- sapphire (alumina), Si_Al-V_Al pair, charge state 0, total spin 1, approximate point group C1: DD-PBE0 on HSE06 geometries N↑ − N↓ summed over all Al atoms -0.03 electrons, N↑ − N↓ summed over all O atoms 2.03 electrons, N↑ − N↓ summed over all Si atoms 0.00 electrons